crystal, space group, system, functional, remark, defect formation energy [eV]
trigonal ordered Cs0.5Rb0.5CdP, P-3m1, "neutral Cs antisite on the Rb site, 24-atom cell, from the pure elements", LDA, doubtful: it includes the strain energy of another functional's geometry, -0.05
tetragonal AgAu12Zn3, P4/mmm, "neutral Au vacancy (site 4 of 5), 32-atom cell, from the pure elements", BEEF-vdW, doubtful: it includes the strain energy of another functional's geometry, 0.06